DFT results

[r2SCAN] NiCu in Pmmn: absolute value of eQV_zz/h at the copper nucleus = 2.72 MHz, highest Cu NQR frequency = 1.45 MHz
[r²SCAN+rVV10 shifted to the HSE06 gap] Sr2TeI2 in P-3m1: ordinary refractive index at 589 nm = 2.13, refractive index along the c axis at 589 nm = 2.11
[HSE06] MgZn2Te3 in Cc: calculated VBM–CBM gap = 2.59 eV
[r²SCAN+U] Na2Li3CoO4 in Pnnm: Vzz at the Co nucleus = -13.6 ×10²¹ V/m², EFG asymmetry parameter η at the Co site = 0.36, absolute value of eQV_zz/h at the cobalt nucleus = 139 MHz, highest Co NQR frequency = 29.3 MHz